Compound; Case; Method; Remark; Result
single-silanol-terminated (101) surface of α-cristobalite SiO2 with a hydroxyl density of 4.9 nm⁻²; etch step (*CH2)Si(CH3)3 + H2O(g) → *CH3 + Si(CH3)3(OH)(g) (H2O breaking the last Si-C back bond), 1.63 nm² cell; HSE06-D3(BJ)//r2SCAN+rVV10 with a ωB97M-V cluster correction; not checked against measurements; "pre-reaction adsorption energy (negative = favorable) -0.62 eV; energy of reaction for infinitely separated reactants and products -0.70 eV; reaction energy ΔEr (free reactants to adsorbed products, desorption excluded) -1.36 eV; desorption energy E_des of the volatile product 0.66 eV"
clean adatom-covered Si(111)-(2×2) surface; "reaction SiH2I2(g) → SiH2I* + I* (dissociative adsorption; SiH2I goes to the Si rest atom and I to the Si adatom) at an adatom and the nearest rest atom (bare Si and bare Si), 1.54 nm² cell"; HSE06-D3(BJ)//r2SCAN+rVV10; not checked against measurements; "adsorption energy prior to reaction, negative for binding -0.92 eV; reaction energy from separated reactants to product -2.85 eV"
clean adatom-covered Ge(111)-(2×2) surface; "reaction Ga(C2H5)3(g) → Ga(C2H5)2* + C2H5* (dissociative adsorption; Ga(C2H5)2 goes to the Ge rest atom and C2H5 to the Ge adatom) at an adatom and the nearest rest atom (bare Ge and bare Ge), 1.66 nm² cell"; HSE06-D3(BJ)//r2SCAN+rVV10; not checked against measurements; "adsorption energy prior to reaction, negative for binding -1.32 eV; reaction energy from separated reactants to product -2.01 eV"